Calculated properties

We ran PBE+D3(BJ) on SSeSn (space group C2/m, monoclinic) and found that its formation enthalpy is -0.46 eV/atom.